Simulation summary

Ni3Nb [P63/mmc, hexagonal] was studied in DFT-r2SCAN, where its net moment equals 0.00 μB per atom.

Within DFT-r2SCAN, ErCoSi [Pnma] (remark: 4f moments left out) is found to have a net moment of 0.00 μB per atom.

Within r2SCAN+U, MnSn2O6 [P42/mnm] is found to have a net moment of 0.33 μB per atom.

Within DFT-HSE06, Ta8Hf2Sc5CuO32 [P2, monoclinic] is found to have a net moment of 0.00 μB per atom.

Al3CuTa2 [P63/mmc, hexagonal] was studied in DFT-r2SCAN, where its net moment equals 0.00 μB per atom.

ordered Ga0.875Al0.125P [F-43m, cubic] was studied in r2SCAN+rVV10, where its net moment equals 0.00 μB per atom.

Within DFT-r2SCAN, MgBaO2 [P3121, trigonal] is found to have a net moment of 0.00 μB per atom.

Within r2SCANh, Ca4SiTe2 [I-42d, tetragonal] is found to have a net moment of 0.00 μB per atom.